Crystal & System & Theory & Remark & Result \\
\hline
low-density amorphous InGaZnO4 (5.53 g/cm³) & O atom (of those within 4 Å) whose 1s level changes most at an O vacancy (charge 0) & LAK ΔSCF on r2SCAN geometries & not checked against measurements; a learned potential made the glass; some sites may ionize in a larger cell; some sites include a lasting rearrangement of the glass & O 1s core-level shift (CLS) from the mean O 1s binding energy of the defect-free film, averaged over the 4 sites with 1 In and 2 Ga nearest neighbours 0.24 eV; avg. ΔBE(O 1s) (7 sites bonded to 1 In + 1 Ga + 1 Zn, vs. mean O BE of the defect-free film) -0.18 eV \\
clean m-ZrO2(-111) & O atom (in HO2; bonded to O, and to 2 Zr of the surface) of reacted H2O2 (split into HO2 (on Zr) and H (on O)), coverage = 0.75/nm2 & r2SCAN ΔSCF on r2SCAN+rVV10 geometries & not checked against measurements; other products may be lower; less sure, as electrons probably drifted into a level that the hole pulls down & O 1s core-level shift (CLS) referenced to the O with H and O as bonded neighbors in isolated gas-phase H2O2 -3.69 eV; final-state (screening) part of the O 1s shift (relative to O bonded to H and O in gaseous H2O2) -3.27 eV \\
SiO2/Si3N4 (model 2) & O atom (bonded to 2 Si at 1.68 to 1.69 Å with an angle of 116°; 2.1 Å into the amorphous Si3N4 from the interface) in a stack & HSE06 ΔSCF & atoms' shifts narrowly missed their lab check; one small model of the interface; includes this model's interface dipole & O 1s core-level shift with respect to the mean binding energy in the a-SiO2 interior -0.74 eV \\
amorphous SiO2 with 2.1 OSiMe3 and 2.1 OH per nm² & O atom (in C2H4O2; bonded to C, and to Si of the surface) of reacted acetic acid (turned into C3H7O2 (with CH3 from the slab, on Si)), coverage = 0.69/nm2 & PBEsol ΔSCF on r2SCAN+rVV10 geometries & not checked against measurements; one small patch, and a learned potential made the glass; the surface is metastable, as it has a lower form; other products may be lower & O 1s binding energy shift relative to O bonded to C in gas-phase AcOH -1.69 eV \\
amorphous Ga2O3 (a-Ga2O3) & O atom (neighbours Ga at 1.83 Å (which has 4 O), Ga at 1.85 Å (4 O), Ga at 2.10 Å (5 O); 3.38 Å from the defect) at an O vacancy holding one H (charge +1; as H on metal; the missing O was bonded to 3 Ga; nearest metals Ga at 1.8 Å, Ga at 1.9 Å, Ga at 2.4 Å, Ga at 3.3 Å and Ga at 3.6 Å) & LAK ΔSCF on r2SCAN geometries & not checked against measurements; a learned potential made the glass; without the cell's charged background, about 0.2 eV higher per unit of positive charge & O 1s core-level shift (CLS) from the mean O binding energy in the pristine film 0.26 eV \\
clean m-HfO2(-111) & O atom (bonded to C, and to Hf of the surface) of intact adsorbed HCOOH, coverage = 0.76/nm2 & r2SCAN ΔSCF on r2SCAN+rVV10 geometries & not checked against measurements; at best metastable, as a reacted form is lower & O 1s binding energy shift relative to O bonded to C in gas-phase HCOOH -2.52 eV; O 1s initial-state shift vs. C-bound O in HCOOH(g) -0.33 eV; final-state contribution to the O 1s core-level shift relative to O bonded to C in gas-phase HCOOH -2.19 eV \\
orthorhombic Hf0.5Zr0.5O2(100) film on an amorphous SiO2 substrate & O atom (bonded to 2 Si at 1.62 Å with an angle of 122°; 6.2 Å into the amorphous SiO2 from the interface) in a stack & r2SCAN ΔSCF on HSE06 geometries & atoms' shifts narrowly missed their lab check; one small model of the interface; the alloy is an ordered stand-in; includes this model's interface dipole & shift in oxygen 1s binding energy from the average for atoms inside the orthorhombic-phase Hf0.5Zr0.5O2 1.82 eV \\
HfO2 on (001)-oriented Si & O atom (bonded to 2 Si at 1.62 to 1.70 Å with an angle of 165°; 1.7 Å from the defect's centre; 0.1 Å into the Si from the interface) at a Si dangling bond (backed by two Si and one O) (charge -1; 0.3 Å into the Si from the interface) in a stack & r2SCAN ΔSCF on HSE06 geometries & atoms' shifts narrowly missed their lab check; one small model of the interface & EB(O 1s, with defect) − EB(O 1s, same atom without defect) -0.88 eV \\
structural model 3 of SiO2 on (001)-oriented Si & O atom (bonded to 3 Si at 1.76 to 1.88 Å; 2.6 Å from the defect's centre; 1.6 Å into the Si from the interface) at interstitial H (charge +1; 0.5 Å into the amorphous SiO2 from the interface) in a stack & PBEsol ΔSCF on HSE06 geometries & atoms' shifts narrowly missed their lab check; one small model of the interface; includes a wider rearrangement of the stack; a final state kept from drawing electrons into an empty level; includes this model's interface dipole & O 1s CLS vs. mean BE inside defect-free a-SiO2 0.38 eV; initial-state component of the O 1s binding-energy shift, referenced to the average peak position inside the pristine a-SiO2 2.22 eV; final-state shift ΔEFS(O 1s) vs. the mean line inside a-SiO2 without the defect -1.84 eV \\
amorphous indium zinc oxide with an atomic In:Zn ratio of 1:1 & O atom (of a hydroxyl; neighbours Zn at 2.02 Å (which has 4 O), In at 2.21 Å (6 O), Zn at 2.27 Å (5 O); H at 0.990 Å; 0.99 Å from the defect) at interstitial H (charge +1; as a hydroxyl; nearest metals Zn at 2.4 Å, In at 2.5 Å, Zn at 2.6 Å, In at 2.6 Å and In at 2.7 Å) & LAK ΔSCF on r2SCAN geometries & a learned potential made the glass; without the cell's charged background, about 0.2 eV higher per unit of positive charge & O 1s core-level shift (CLS) from the mean O binding energy in the pristine film 1.34 eV \\
amorphous Ga-Zn oxide (Ga:Zn = 5:1) & O atom (of a hydroxyl; neighbours Ga at 1.86 Å (which has 4 O), Zn at 2.15 Å (4 O); H at 0.972 Å; 0.97 Å from the defect) at interstitial H (charge -1; as a hydroxyl; nearest metals Ga at 2.3 Å, Zn at 2.8 Å, Ga at 3.0 Å, Ga at 3.1 Å and Ga at 3.1 Å) & HSE06 ΔSCF on r2SCAN geometries & a learned potential made the glass; metals trap two of the electrons, and in HSE06 such forms are almost never as stable as charge +1; without the cell's charged background, about 0.2 eV higher per unit of positive charge & O 1s core-level shift (CLS) from the mean O binding energy in the pristine film 0.62 eV \\
diamond cubic Si & substitutional O atom, charge 0, atom: O with 2 Si at 1.69 Å, part of the defect & PBEsol ΔSCF on r2SCAN geometries & such values missed their lab check; one k-point can split like atoms by about 0.3 eV & O 1s core-level binding energy shift relative to interstitial O in charge state 0 0.13 eV \\